When substitutional O paired with substitutional O in cubic C [Fd3̄m, no. 227] (charge -1, spin 1/2, about Cs symmetry, nucleus: C with 4 C at 1.49 to 1.55 Å, 1.49 Å from the atom with the most spin) is calculated with DD-PBE0 on HSE06 geometries, the A_iso(¹³C) is -21.3 MHz, the anisotropic ¹³C HFC A_aniso (A∥ = A_iso + 2A_aniso) is 0.95 MHz and the spin-up minus spin-down electron count in the atom's Voronoi cell is -0.004 electrons.

When Mn replacing Si in beta-CSi (3C polytype, charge 0, spin 3/2, about Cs symmetry, nucleus: C with 3 Si at 1.85 to 1.89 Å and 1 Mn at 1.97 Å, 1.97 Å from the atom with the most spin) is calculated with PBEsol on HSE06 geometries, the A_iso(¹³C) is -9.75 MHz, the anisotropic ¹³C HFC A_aniso (A∥ = A_iso + 2A_aniso) is -1.15 MHz and the spin-up minus spin-down electron count in the atom's Voronoi cell is -0.008 electrons.